Task: estimate the r²SCAN+rVV10 result for the reaction In(dmae)* + F* + Hdmae(g) → In(dmae)2* + HF(g) (dmae = 2-dimethylaminoethoxide) at a top In atom (originally bonded to 6 F) on (011̄2) InF₃ surface (A = 1.17 nm² per surface cell) (remark: not checked against measurements).
Answer: reaction energy of the ligand's uptake -0.50 eV

Q: What does ωB97M-V/SMD//B3LYP-D4 give for the intermediate that forms as the HF₂⁻ ion splits the Si–O bond of an aqueous Si(GeH₃)₃-OH cluster used to model SiGe (3 further explicit waters, etchant at 1 mol/L, associative path; at this point: adduct)?
A: The Si-O Wiberg bond order (bond to the leaving group) is 0.44, the intrinsic atomic orbital charge on the central Si is 0.73 e, the intrinsic atomic orbital charge on the leaving O is -0.82 e and the Si-F Wiberg bond order (new bond) is 0.39.

Q: What does r²SCAN + T-matrix and Boltzmann transport give for the point defect Sr_{In} in indium gallium zinc oxide (ZnInGaO₄) [R3m] (ordered cell, q = -1, no phonon-electron scattering, n_def = 1e20 cm⁻³, isotropic average) (remark: this method missed its lab check on dopants that give free carriers; the real, disordered material conducts heat much less well)?
A: The lattice thermal conductivity at 300 K (with only the defect's mass change) is 23.7 W/(m K).

Q: What does hybrid DFT (HSE06) give for Os on C's site in C [Fd-3m] (charge +1, spin 1/2, about D2d symmetry, nucleus: C with 3 C at 1.51 to 1.52 Å and 1 Os at 1.83 Å, 1.83 Å from the atom with the most spin, mean of 4 alike)?
A: The isotropic ¹³C hyperfine coupling a is -14.9 MHz, the axial ¹³C hyperfine coupling b (A∥ = a + 2b) is 1.26 MHz, the net spin on the atom (in its Voronoi cell) is 0.011 electrons, the net s spin on the atom (in its PAW sphere) is -0.002 electrons and the net p spin on the atom (in its PAW sphere) is -0.010 electrons.

Task: estimate the PBE0-D3(BJ)//ωB97X-D3(BJ) result for the gas-phase abstraction Ru(CH2CHCH2)2(cod) + CH3 → Ru(cyclo[CH2CH2CHCHCH2CHCHCH])(CH2CHCH2)2 + CH4 (cod: 1,5-cyclooctadiene) (remark: the same calculation in ωB97M-V missed its lab check on transition metals' reaction enthalpies).
Answer: reaction enthalpy at 298 K -35.6 kJ/mol

Task: estimate the hybrid DFT (HSE06) result for a threefold-coordinated Ge atom bonded to three Si atoms near the interface of strain-relaxed Si₀.₇₅Ge₀.₂₅(001) with SiO₂ (0.5 Å into the Si0.75Ge0.25 from interface 2, total charge 0, reaction: Ge• + H2O → Ge-OH + H) (remark: one path at one site in one model; the released atom ends up bonded, not free; the products have a lower arrangement; not checked against measurements).
Answer: reverse barrier 0.54 eV and reaction energy (final less initial state) 1.38 eV

Task: estimate the DD-RSH-CAM result for the point defect Sr_{In} in ordered In₀.₅Al₀.₅P [P4̄m2] (remark: this method missed its lab check).
Answer: highest stable charge 2 e and lowest stable charge -1 e

Task: estimate the DFT (r2SCAN) result for the V_{P}-N_{P} complex in zinc-blende indium phosphide [F4̄3m] (charge state -1).
Answer: Bader charge of P (one atom 3.5 Å from the defect's centre) -0.83 e, Bader charge of P (one atom 3.6 Å from the defect's centre) -0.84 e, Bader charge of In (one atom 4.1 Å from the defect's centre, the lower in value of 2 sorts there) 0.58 e, Bader charge of In (one atom 4.1 Å from the defect's centre, the higher in value of 2 sorts there) 0.97 e, Bader charge of In (one atom 4.5 Å from the defect's centre) 0.81 e and Bader charge of P (one atom 4.6 Å from the defect's centre) -0.84 e

Q: What does r²SCAN-D4//ωB97X-D3(BJ) give for the gas-phase protolysis W((CH3)3CN)2(N(CH3)2)2 + CH3OH → W((CH3)3CN)2(N(CH3)2)(CH3O) + HN(CH3)2 (remark: the same calculation in ωB97M-V missed its lab check on activation energies)?
A: The activation enthalpy at 298 K (from separated reactants, singlet path) is -4.2 kJ/mol.

Q: What does DFT (r2SCAN) give for an O atom (bonded to 3 In and 1 Zn; to 3 In and 1 Ga without the defect; 2.68 Å from the defect) at an O vacancy holding two H (charge 0; as two H on metals; the missing O was bonded to 1 In, 2 Ga and 1 Zn; nearest metals Ga at 1.7 Å, Zn at 1.8 Å, In at 2.2 Å, Ga at 3.1 Å and In at 3.7 Å) in non-crystalline In–Ga–Zn oxide with [In]:[Ga]:[Zn] = 2:1:1 (remark: such values missed their lab check; a learned potential made the glass)?
A: The quadrupole coupling C_Q of ¹⁷O is 2.32 MHz and the field-gradient asymmetry η is 0.59.

Q: What does harmonic transition-state theory on rev-vdW-DF2 give for the reaction Al(CH3)3I* + Cu* → Al(CH3)2I* + Cu(CH3)* on Al/Cu-terminated η2-CuAl(001) (axes b < c < a) (remark: this method missed its lab check on barriers; the barrier may be too low, as DFT didn't follow the whole path)?
A: The log10 of the forward rate constant in s⁻¹ (200 °C, per site at unit coverages) is 8.9, the log10 of the forward rate constant in s⁻¹ (300 °C, per site at unit coverages) is 9.7, the log10 of the forward rate constant in s⁻¹ (400 °C, per site at unit coverages) is 10.2 and the log10 of the backward rate constant in s⁻¹ (300 °C, per site at unit coverages) is 2.5.

Task: estimate the DFT (r2SCAN) result for an O atom (bonded to 2 In and 2 Zn; 2.08 Å from the defect) at an O vacancy holding two H (charge +2; as one H on metal and a hydroxyl; the missing O was bonded to 1 In and 3 Zn; nearest metals Zn at 1.7 Å, In at 1.9 Å, Zn at 2.2 Å, Zn at 2.7 Å and In at 3.3 Å) in amorphous In-Zn oxide (In:Zn = 1:2) (remark: such values missed their lab check; a learned potential made the glass).
Answer: quadrupole coupling C_Q of ¹⁷O 1.49 MHz and field-gradient asymmetry η 0.55